Computed values

Formula	Symmetry	System	Functional	Remark	Formation energy [eV per atom]
CoS2O7	No. 2	-	PBEsol	-	-1.2
cesium indium mercury selenide CsInHgSe2	No. 67	-	r2SCAN	-	-0.5
AlCu11 intermetallic	No. 12	-	PBEsol	-	-0.1
SrZnOTe	P63mc	-	r2SCAN	-	-1.8
Co2NiIn3 intermetallic	No. 139	I4/mmm order with 56% unlike pairs	MS1	doubtful: it includes the strain energy of another functional's geometry	0.0
titanium niobium antimonide Ti2NbSb	No. 40	-	PBEsol	-	-0.4
Sn7Se6Te	C2/m	-	r2SCAN	-	-0.4
SrCaSnPbTe4	No. 10	-	HSE06	-	-1.1
lithium cadmium gallium sulfide LiCd2GaS4	No. 82	-	PBEsol	-	-0.8
manganese iron selenide MnFe3Se4	No. 111	-	PBEsol	-	-0.2
Mg2Cd3AuCu2 intermetallic	No. 21	-	HSE06	doubtful: it includes the strain energy of another functional's geometry	-0.1
WTi2Ge2Si4	No. 12	-	PET-MAD-S 1.6 (machine-learned potential)	-	-0.3
NbV2CrN4	Cmmm	-	LDA	doubtful: it includes the strain energy of another functional's geometry	-1.1
PdNi3Si2	P-6m2	-	r2SCAN	-	-0.4
zirconium niobium tungsten selenide ZrNb2WSe8	No. 25	-	r²SCAN+D3(BJ)	-	-0.9
Cd2Zn2Hg2S3Se3	No. 1	P1 order with 75% unlike pairs	r2SCAN	-	-0.6